compound; theory; remark; result
Σ27(115) grain boundary in Cu with substitutional S at the loose site (2-fold supercell); r²SCAN (on a learned potential's structure, mesh ang: 32); -; "per-defect segregation energy -0.63 eV; specific grain-boundary energy 0.49 J/m²"
O hopping along Sn(for Si¹⁺)-Se(for O)-Ge(for Si⁴⁺) at a Si(111)/SiO2 interface, model C (across 20: Si-O-Si 135°); HSE06; the structure didn't stay intact; E_m 0.8 eV